transition-state theory on rev-vdW-DF2//r2SCAN+rVV10 gives the reaction MoO2Cl2 → MoO2Cl* + Cl* at a full inhibitor layer of acetic acid (bound by AcOH → C2H3O2* + ½ H2; 6.7 per nm²), less one molecule per cell, on bare Cu(111) surface (1.48 nm² cell, gas at 10 Pa) (remark: not checked against measurements; from a constrained structure, not a true saddle; the inhibitors move aside, over an unknown barrier; the top is only an upper limit; the top may be a constrained point on the way into the layer; with estimated vibrations) a log10 of the backward rate constant (s⁻¹) at 400 °C of 7.3.